Ti₆Pb₂O(101̄0) [P3̄m1], 15.4 Å thick layer by r2SCAN+rVV10 => electron work function 4.15 eV
TiBr₂ [C2/m], neutral Ti self-interstitial (Tiᵢ), 36-atom simulation cell by r2SCAN+D3(BJ) (remark: doubtful) => M_tot per cell 4 Bohr magnetons
Ti₄P₃ [I4̄3d], Se at the P position (Se_P), site fraction 1/12 by N12-SX => N(E) within ~0.4 eV of EF 0.498 states/eV per atom
ThCuAsO [P4/nmm], (100) surface, 7.9 Å film by SG4 => N(E) within ~0.2 eV of EF 0.326 states/eV per atom
MgTi [P4/nmm], (101) surface, 13.7 Å film by DFT (PBEsol) => N(E) within ~0.2 eV of EF 0.815 states/eV per atom
WMoVSe6, sheet by DFT (PBEsol) => theoretical HOMO-LUMO gap 0.083 eV
Fr₃TeSe [P6̄] by DFT (r2SCAN) => theoretical widest gap in the density of states around EF 1.415 eV, theoretical HOMO-LUMO gap 1.415 eV
Ca₃Sn(0001) [P6₃/mmc], 8.3 Å thick layer by DFT (PBEsol) (remark: doubtful) => electron work function 3.03 eV
Mg2GeSi2O8 [C2/m] by DFT (PBEsol) => volume 10.5 Å3/atom
ordered Zr₀.₇₅Ti₀.₂₅N(100) [I4/mmm], 11.2 Å thick layer by vdW-DF2 => electron work function 2.89 eV
Hf2Se3Te [C2/m], neutral Se vacancy (site 2 of 3), 24-atom cell, from the pure elements by HSE06+D3(BJ) (remark: doubtful: it includes the strain energy of another functional's geometry) => formation enthalpy 4.75 eV
inverse Heusler Mn₂CoSb, neutral Mn on the Sb site (Mn_Sb), 32-atom simulation cell by BEEF-vdW (remark: doubtful) => N(E) within ~0.4 eV of EF 0.771 states/eV per atom, near-EF spin polarization 36.91 %, M_tot per cell 34 Bohr magnetons, max. atomic spin moment ms 3.308 Bohr magnetons